{"compound": "Rh interstitial in a-Zr2Al2O7", "system": "defect charge +3, energetically preferred site of each cell, arithmetic mean over cells", "method": "DFT-r2SCAN", "remark": "this method missed its lab check; a learned potential made the glass", "NN distance around Rh [Å]": 1.98}